Br2Cl6Cs3Ge2Rb (Amm2, #38) by r²SCAN (remark: doubtful: the cell and its end members may not have kept one structure) -> energy of mixing from Cs2GeCl3Br and Rb2GeCl3Br in the I4mm structure -0.726 meV/atom